Calculated properties

When AlB3N4 (space group #215) (+4.5% uniaxial strain along [111], other dimensions held) is calculated with PBE, the mean distance to the nearest neighbour is 1.647 Å, the shortest distance from Al to its first shell of neighbours is 1.802 Å and the longest distance from Al to its first shell of neighbours is 1.832 Å.
We ran PBE on orthorhombic palladium monosilicide (+1.5% biaxial strain in the (001) plane, other dimensions held) and found that its mean distance to the nearest neighbour is 2.470 Å, its shortest distance from Pd to its first shell of neighbours is 2.470 Å and its longest distance from Pd to its first shell of neighbours is 2.956 Å.
We ran PBEsol on ordered Ga0.5Al0.5As0.5P0.5 (space group #6) (-4.5% uniaxial strain along [010], other dimensions held) and found that its mean distance to the nearest neighbour is 2.352 Å, its shortest distance from As to its first shell of neighbours is 2.388 Å and its longest distance from As to its first shell of neighbours is 2.419 Å.
When Ag3CuNi2Sn2 intermetallic (space group #6) (+2% uniaxial strain along [001], other dimensions held) is calculated with r2SCAN, the mean distance to the nearest neighbour is 2.680 Å, the shortest distance from Cu to its first shell of neighbours is 2.678 Å and the longest distance from Cu to its first shell of neighbours is 2.941 Å.
When Hf3Ti4N7 (hafnium titanium nitride) (space group #71) (+2.4% shear strain between [100] and [010]) is calculated with PBE, the mean distance to the nearest neighbour is 2.159 Å, the shortest distance from N to its first shell of neighbours is 2.127 Å and the longest distance from N to its first shell of neighbours is 2.265 Å.
When W3MoS8 (space group P-6m2) (+2.4% biaxial strain in the (0001) plane, other dimensions held) is calculated with PBE+D3(BJ), the mean distance to the nearest neighbour is 2.422 Å, the shortest distance from Mo to its first shell of neighbours is 2.418 Å and the longest distance from Mo to its first shell of neighbours is 2.418 Å.
We ran rev-vdW-DF2 on TaWS4 (tantalum tungsten sulfide) (space group #187) (on the lattice of TaWSe4) and found that its mean distance to the nearest neighbour is 2.480 Å and its mean distance from the S site to its 3 nearest neighbours is 2.480 Å.
We ran PBE on RbHg4As3 (rubidium mercury arsenide) (space group #123) (on the lattice of CsHg4As3) and found that its mean distance to the nearest neighbour is 2.962 Å.
We ran PBE on strontium cyanamide (SrCN2) (space group #166) (on the lattice of CaCN2) and found that its mean distance to the nearest neighbour is 1.541 Å and its mean distance from the Sr site to its 6 nearest neighbours is 2.487 Å.
When an ultrathin sheet of zirconium nitride bromide (ZrNBr) (+2% biaxial strain in its plane) is calculated with LDA, the mean distance to the nearest neighbour is 2.337 Å, the height between the outermost atoms is 5.777 Å, the shortest distance from Br to its first shell of neighbours is 2.739 Å and the longest distance from Br to its first shell of neighbours is 2.739 Å.
When ordered Ta0.25Nb0.75Co3 (space group #25) (-3.6% uniaxial strain along [010], other dimensions held) is calculated with PBEsol, the mean distance to the nearest neighbour is 2.399 Å, the shortest distance from Ta to its first shell of neighbours is 2.464 Å and the longest distance from Ta to its first shell of neighbours is 2.560 Å.
We ran LDA on ordered Zr0.5Ti0.5Ge (space group #38) (+2% biaxial strain in the (001) plane, other dimensions held) and found that its mean distance to the nearest neighbour is 2.672 Å, its shortest distance from Zr to its first shell of neighbours is 2.781 Å and its longest distance from Zr to its first shell of neighbours is 3.213 Å.